crystal	case	functional	remark	result
Sb-doped Si$_3$Ge (P-4m2, 6.25% of Ge sites substituted, 7.5×10²⁰ cm⁻³)	ordered alloy, periodic array of neutral dopants, at the undoped r2SCAN lattice, no spin-orbit coupling	TASK on r²SCAN geometries	the same calculation in HSE06 missed its lab check	optical effective mass (undoped host with as many electrons in rigid bands) 0.433 m_e; unscreened plasma energy (undoped host with as many electrons in rigid bands) 1.55 eV
3C-SiC (F-43m) at a substitutional As doping level of 7.6×10²⁰/cm³ (1.56% of C sites)	periodic array of neutral dopants, at the undoped r2SCAN lattice, no spin-orbit coupling	r²SCAN	the same calculation in HSE06 missed its lab check	optical effective mass (undoped host with as many electrons in rigid bands) 0.343 m_e; unscreened plasma energy (undoped host with as many electrons in rigid bands) 1.74 eV
2H-MoSe2 (P63/mmc) with Nb on 3.12% of the Mo sites (5.0×10²⁰ cm⁻³)	bulk layered crystal, periodic array of neutral dopants, at the undoped r2SCAN+rVV10 lattice, no spin-orbit coupling	r²SCAN on r²SCAN+rVV10 geometries	the same calculation in HSE06 missed its lab check; the sampled k-points may miss some valleys	optical effective mass (undoped host with as many holes in jellium) 1.00 m_e; unscreened plasma energy (undoped host with as many holes in jellium) 0.834 eV
heavily doped Si (Fd-3m) with Te substituting for 0.781% of the host atoms (3.9×10²⁰ cm⁻³)	periodic array of neutral dopants, at the undoped r2SCAN lattice, no spin-orbit coupling	HSE06 on r²SCAN geometries	this method missed its lab check	optical effective mass (undoped host with as many electrons in rigid bands) 0.353 m_e; unscreened plasma energy (undoped host with as many electrons in rigid bands) 1.74 eV
3C-SiC (F-43m) at a substitutional Sb doping level of 7.6×10²⁰/cm³ (1.56% of C sites)	periodic array of neutral dopants, at the undoped r2SCAN lattice, no spin-orbit coupling	r²SCAN	the same calculation in HSE06 missed its lab check	optical effective mass (undoped host with as many electrons in rigid bands) 0.343 m_e; unscreened plasma energy (undoped host with as many electrons in rigid bands) 1.74 eV
Al-doped Si$_3$Ge (P-4m2, 1.04% of Si sites substituted, 3.8×10²⁰ cm⁻³)	ordered alloy, periodic array of neutral dopants, site beside 2 Si and 2 Ge, at the undoped r2SCAN lattice, site symmetry mm2, no spin-orbit coupling	TASK on r²SCAN geometries	the same calculation in HSE06 missed its lab check; another form is close in energy, and other methods may prefer it	optical effective mass (undoped host with as many holes in rigid bands) 0.295 m_e; unscreened plasma energy (undoped host with as many holes in rigid bands) 1.33 eV
Ga-doped Si$_3$Ge (P-4m2, 3.12% of Ge sites substituted, 3.8×10²⁰ cm⁻³)	ordered alloy, periodic array of neutral dopants, at the undoped r2SCAN lattice, no spin-orbit coupling	r²SCAN	the same calculation in HSE06 missed its lab check	optical effective mass (undoped host with as many holes in rigid bands) 0.324 m_e; unscreened plasma energy (undoped host with as many holes in rigid bands) 1.27 eV
F-43m SiGe host with antimony incorporated at 3.12% of the silicon lattice positions (7.3×10²⁰ cm⁻³)	ordered alloy, periodic array of neutral dopants, at the undoped r2SCAN lattice, no spin-orbit coupling	r²SCAN	the same calculation in HSE06 missed its lab check	optical effective mass (undoped host with as many electrons in rigid bands) 0.370 m_e; unscreened plasma energy (undoped host with as many electrons in rigid bands) 1.65 eV
2H-WSe$_2$ (P63/mmc) with a substitutional Ta_W density of 3.2×10²⁰ cm⁻³ (2% of the W sublattice)	bulk layered crystal, periodic array of neutral dopants, at the undoped r2SCAN+rVV10 lattice, no spin-orbit coupling	r²SCAN on r²SCAN+rVV10 geometries	the same calculation in HSE06 missed its lab check	optical effective mass (undoped host with as many holes in rigid bands) 0.855 m_e; unscreened plasma energy (undoped host with as many holes in rigid bands) 0.721 eV
4H-SiC (P63mc) with Al on 2.78% of the Si sites (1.3×10²¹ cm⁻³)	periodic array of neutral dopants, site beside 4 C (hexagonal), at the undoped r2SCAN lattice, site symmetry 3m, no spin-orbit coupling	HSE06 on r²SCAN geometries	this method missed its lab check; another form is close in energy, and other methods may prefer it	optical effective mass (undoped host with as many holes in rigid bands) 1.03 m_e; unscreened plasma energy (undoped host with as many holes in rigid bands) 1.34 eV
heavily doped Si (Fd-3m) with Bi substituting for 0.781% of the host atoms (3.9×10²⁰ cm⁻³)	periodic array of neutral dopants, at the undoped r2SCAN lattice, no spin-orbit coupling	HSE06 on r²SCAN geometries	this method missed its lab check	optical effective mass (undoped host with as many electrons in rigid bands) 0.333 m_e; unscreened plasma energy (undoped host with as many electrons in rigid bands) 1.27 eV
In-doped Si$_3$Ge (P-4m2, 1.56% of Ge sites substituted, 1.9×10²⁰ cm⁻³)	ordered alloy, periodic array of neutral dopants, at the undoped r2SCAN lattice, no spin-orbit coupling	LAK on r²SCAN geometries	the same calculation in HSE06 missed its lab check	optical effective mass (undoped host with as many holes in rigid bands) 0.328 m_e; unscreened plasma energy (undoped host with as many holes in rigid bands) 0.890 eV
diamond (Fd-3m) with B on 1.56% of the C sites (2.8×10²¹ cm⁻³)	periodic array of neutral dopants, at the undoped r2SCAN lattice, no spin-orbit coupling	r²SCAN	the same calculation in HSE06 missed its lab check	optical effective mass (undoped host with as many holes in rigid bands) 0.518 m_e; unscreened plasma energy (undoped host with as many holes in rigid bands) 2.72 eV
SiGe (F-43m) with Sb on 0.926% of the Ge sites (2.2×10²⁰ cm⁻³)	ordered alloy, periodic array of neutral dopants, at the undoped r2SCAN lattice, no spin-orbit coupling	TASK on r²SCAN geometries	the same calculation in HSE06 missed its lab check	optical effective mass (undoped host with as many electrons in rigid bands) 0.306 m_e; unscreened plasma energy (undoped host with as many electrons in rigid bands) 0.988 eV
2H-phase MoSe$_2$ (P63/mmc) with 6.25% substitution of As for Se (dopant density 2.0×10²¹ cm⁻³)	bulk layered crystal, periodic array of neutral dopants, at the undoped r2SCAN+rVV10 lattice, no spin-orbit coupling	TASK on r²SCAN+rVV10 geometries	the same calculation in HSE06 missed its lab check	optical effective mass (undoped host with as many holes in rigid bands) 1.01 m_e; unscreened plasma energy (undoped host with as many holes in rigid bands) 1.66 eV
4H-SiC (P63mc) with B on 6.25% of the Si sites (3.0×10²¹ cm⁻³)	periodic array of neutral dopants, site beside 4 C (hexagonal), at the undoped r2SCAN lattice, site symmetry 3m, no spin-orbit coupling	LAK on r²SCAN geometries	the same calculation in HSE06 missed its lab check; another form is close in energy, and other methods may prefer it	optical effective mass (undoped host with as many holes in rigid bands) 1.12 m_e; unscreened plasma energy (undoped host with as many holes in rigid bands) 1.93 eV
2H-MoSe$_2$ (P63/mmc) with a substitutional Ta_Mo density of 6.7×10²⁰ cm⁻³ (4.17% of the Mo sublattice)	bulk layered crystal, periodic array of neutral dopants, at the undoped r2SCAN+rVV10 lattice, no spin-orbit coupling	r²SCAN on r²SCAN+rVV10 geometries	the same calculation in HSE06 missed its lab check	optical effective mass (undoped host with as many holes in rigid bands) 1.00 m_e; unscreened plasma energy (undoped host with as many holes in rigid bands) 0.963 eV
Si3Ge (P-4m2) with As on 3.12% of the Ge sites (3.8×10²⁰ cm⁻³)	ordered alloy, periodic array of neutral dopants, at the undoped r2SCAN lattice, no spin-orbit coupling	HSE06 on r²SCAN geometries	this method missed its lab check; the sampled k-points may miss some valleys	optical effective mass (undoped host with as many electrons in jellium) 0.419 m_e; unscreened plasma energy (undoped host with as many electrons in jellium) 1.11 eV
heavily Sb-doped 4H-SiC (P6_3mc) with 2.78% substitution on the Si sublattice (1.3×10²¹ cm⁻³)	periodic array of neutral dopants, site beside 4 C (quasi-cubic), at the undoped r2SCAN lattice, site symmetry 3m, no spin-orbit coupling	LAK on r²SCAN geometries	the same calculation in HSE06 missed its lab check; another form is close in energy, and other methods may prefer it	optical effective mass (undoped host with as many electrons in rigid bands) 0.456 m_e; unscreened plasma energy (undoped host with as many electrons in rigid bands) 2.02 eV
SiGe (F-43m) with In on 3.7% of the Ge sites (8.7×10²⁰ cm⁻³)	ordered alloy, periodic array of neutral dopants, at the undoped r2SCAN lattice, no spin-orbit coupling	r²SCAN	the same calculation in HSE06 missed its lab check	optical effective mass (undoped host with as many holes in rigid bands) 0.325 m_e; unscreened plasma energy (undoped host with as many holes in rigid bands) 1.92 eV
diamond-cubic Si (Fd-3m) with 3.12% of its atoms replaced by Al (1.5×10²¹ cm⁻³)	periodic array of neutral dopants, at the undoped r2SCAN lattice, no spin-orbit coupling	HSE06 on r²SCAN geometries	this method missed its lab check	optical effective mass (undoped host with as many holes in rigid bands) 0.394 m_e; unscreened plasma energy (undoped host with as many holes in rigid bands) 2.33 eV
heavily doped Si (Fd-3m) with Sb substituting for 0.463% of the host atoms (2.3×10²⁰ cm⁻³)	periodic array of neutral dopants, at the undoped r2SCAN lattice, no spin-orbit coupling	r²SCAN	the same calculation in HSE06 missed its lab check	optical effective mass (undoped host with as many electrons in rigid bands) 0.308 m_e; unscreened plasma energy (undoped host with as many electrons in rigid bands) 1.01 eV
boron-doped Si$_3$Ge (P-4m2) with [B_Si] = 1.5×10²¹ cm⁻³ (4.17% of that sublattice)	ordered alloy, periodic array of neutral dopants, site beside 4 Si, at the undoped r2SCAN lattice, site symmetry -42m, no spin-orbit coupling	r²SCAN	the same calculation in HSE06 missed its lab check; another form is close in energy, and other methods may prefer it	optical effective mass (undoped host with as many holes in rigid bands) 0.373 m_e; unscreened plasma energy (undoped host with as many holes in rigid bands) 2.36 eV
Sb-doped Si$_3$Ge (P-4m2, 0.694% of Si sites substituted, 2.5×10²⁰ cm⁻³)	ordered alloy, periodic array of neutral dopants, site beside 2 Si and 2 Ge, at the undoped r2SCAN lattice, site symmetry mm2, no spin-orbit coupling	r²SCAN	the same calculation in HSE06 missed its lab check; another form is close in energy, and other methods may prefer it	optical effective mass (undoped host with as many electrons in rigid bands) 0.435 m_e; unscreened plasma energy (undoped host with as many electrons in rigid bands) 0.892 eV